{"formula": "AlIr7", "sg": "Fm-3m, cubic", "case": "neutral iridium-on-aluminum antisite defect (Ir_Al), aluminum-rich, 32 atoms/cell", "xc": "PET-OMAD-S (machine-learned potential)", "ΔEf [eV]": 2.53}
{"formula": "InGa2AlSb4", "sg": "Amm2", "case": "neutral Sb vacancy (next to 1 Al, 2 Ga and 1 In), 32-atom cell, from the pure elements", "xc": "DFT (PBEsol)", "ΔEf [eV]": 2.24}
{"formula": "Pt3Ti2S5Se5", "sg": "P3m1, trigonal", "case": "neutral sulfur-on-titanium antisite defect (S_Ti) (next to 6 S), 45-site supercell, all Δμ = 0 relative to the elemental phases", "xc": "rVV10", "ΔEf [eV]": 4.88}
{"formula": "ordered In0.4Ga0.6P0.8As0.2", "sg": "Imm2, orthorhombic", "case": "neutral phosphorus vacancy (V_P) (site 2 of 4), 30-site supercell, all Δμ = 0 relative to the elemental phases", "xc": "HSE06 hybrid DFT", "remark": "doubtful: it includes the strain energy of another functional's geometry", "ΔEf [eV]": 2.73}
{"formula": "In2PAs", "sg": "Pm", "case": "neutral In-on-P antisite (site 2 of 3), 24-atom cell, from the pure elements", "xc": "r2SCAN meta-GGA", "remark": "doubtful", "ΔEf [eV]": 2.27}
{"formula": "ordered Ta0.5Nb0.5As1.25P0.75", "sg": "Cm, monoclinic", "case": "neutral arsenic-on-tantalum antisite defect (As_Ta) (next to 4 As, 1 Nb, 4 P and 2 Ta), 36-site supercell, all Δμ = 0 relative to the elemental phases", "xc": "r2SCAN meta-GGA", "ΔEf [eV]": 4.58}
{"formula": "Mn2RaO3", "sg": "C2/m, monoclinic", "case": "neutral interstitial fluorine atom (F_i), 36-site supercell, all Δμ = 0 relative to the elemental phases", "xc": "vdW-DF2", "remark": "doubtful: it includes the strain energy of another functional's geometry", "ΔEf [eV]": -2.85}
{"formula": "CrTi8WC10", "sg": "C2/m, monoclinic", "case": "neutral chromium-on-titanium antisite defect (Cr_Ti) (site 3 of 4), 40-site supercell, all Δμ = 0 relative to the elemental phases", "xc": "SevenNet-0 (machine-learned potential)", "ΔEf [eV]": 2.28}
{"formula": "InIr4Se8", "sg": "I-4m2, tetragonal", "case": "neutral indium-on-selenium antisite defect (In_Se) (3-fold site), 26-site supercell, all Δμ = 0 relative to the elemental phases", "xc": "SevenNet-l3i5 (machine-learned potential)", "ΔEf [eV]": 0.74}
{"formula": "Ti3ZrN", "sg": "Pm-3m, cubic", "case": "neutral titanium-on-zirconium antisite defect (Ti_Zr), 35-site supercell, all Δμ = 0 relative to the elemental phases", "xc": "PET-OMat-S (machine-learned potential)", "ΔEf [eV]": -0.21}
{"formula": "InNi5Te", "sg": "P4/mmm, tetragonal", "case": "neutral indium vacancy (V_In), 28-site supercell, all Δμ = 0 relative to the elemental phases", "xc": "r2SCAN+SOC", "remark": "doubtful: it includes the strain energy of another functional's geometry", "ΔEf [eV]": 2.58}
{"formula": "copper(II) molybdate", "sg": "Cmcm, orthorhombic", "case": "neutral molybdenum vacancy (V_Mo), 36-site supercell, all Δμ = 0 relative to the elemental phases", "xc": "DFT (PBEsol)", "remark": "doubtful: the cell isn't fully relaxed", "ΔEf [eV]": 9.36}